Within BEEF-vdW, orthorhombic Pd₃La₂ [Immm, No. 71] is found to have a calculated band gap of 0.00 eV.
trigonal BiPbCsBr₆ [P312, No. 149] (fixed CsPbBiCl₆ cell) was studied in HISS, where its calculated band gap equals 4.13 eV.
Within HSE06, orthorhombic Pb₄Fe₂RuIrSr₂ [C222, No. 21] is found to have a calculated band gap of 0.00 eV.
triclinic Na₂AsPS₄ [P1, No. 1] (ε = +2% along [001], all other strain components zero) was studied in HSE06, where its calculated band gap equals 2.41 eV.